Crystal & Symmetry & System & Functional & Remark & top zone-centre optical mode [cm⁻¹] \\
\hline
Cl$_6$Cs$_2$PbSr & Fm$\bar{3}$m & - & PET-MAD-S 1.6+D3(BJ) (machine-learned potential) & without LO-TO splitting & 275 \\
CuRh3 & I4/mmm & - & PET-OMAD-S (machine-learned potential) & without LO-TO splitting & 252 \\
CuIr3 & Cmmm & +1.2% uniaxial strain along [100] & DFT (PBEsol) & without LO-TO splitting & 216 \\
Rb2CaZnF6 & Fm-3m & - & DFT (r2SCAN) & without LO-TO splitting & 497 \\
Cd2MnI5Cl & Cm & -3% uniaxial strain along [100] & r2SCAN+rVV10 & without LO-TO splitting & 210 \\
As$_2$KMg$_2$Rb & P4mm & - & PET-OMAD-S (machine-learned potential) & without LO-TO splitting & 288 \\
Cu$_3$V & Fm$\bar{3}$m & - & HSEsol & without LO-TO splitting & 273 \\
cobalt phosphoselenide & P2$_1$3 & - & vdW-DF2 & without LO-TO splitting & 352 \\